Computed values

compound  case  theory  result
PbAt2  sheet  DFT-PBEsol  computed smallest direct gap 2.339 eV
cadmium(II) bromide (CdBr₂)  2D sheet, bilayer, 180° twist, Br on top of Br  HSE06@PBE  computed smallest direct gap 4.240 eV
Bi₂Po₂S  2D sheet, bilayer, 180° twist, Po on top of Po  HSE06+D3  computed smallest direct gap 1.123 eV; binding energy of the two layers 0.186 J/m²
Ca₂In₂S₅  2D sheet  GW (G0W0@r²SCAN)  computed smallest direct gap 2.694 eV
boron monoselenide (BSe)  2D sheet  HISS  computed smallest direct gap 4.790 eV
Sc2Se3  sheet, two layers, turned 180°, Se over a deeper Se  r²SCAN+D3(BJ)  computed smallest direct gap 2.261 eV